Simulation summary

Calculations on Hg<sub>7</sub>S<sub>2</sub>Te<sub>5</sub> (space group R3m, #160) with GGA-PBEsol yield an atomic volume of 31.9 Å3/atom. Calculations on Nb<sub>3</sub>RuC<sub>2</sub>N<sub>2</sub> (space group P3m1, #156) with SevenNet-l3i5 (machine-learned potential) yield an atomic volume of 11.2 Å3/atom.